First-principles data

KNaMgZnP2 (space group Pmm2) was studied in DFT-LDA, where its ΔE_mix vs. P4mm KNaMg2P2 and P4mm KNaZn2P2 equals -2.632 meV per atom.
K2Na2Mg3ZnP4 (space group No. 42) was studied in AM05, where its ΔE_mix vs. P4mm KNaMg2P2 and P4mm KNaZn2P2 equals 2.07 meV per atom.